Computed values

tetragonal PbWO4, started as C2/c by PET-MAD-S 1.6 (machine-learned potential) → ΔE relative to I41/a 0.000 meV atom⁻¹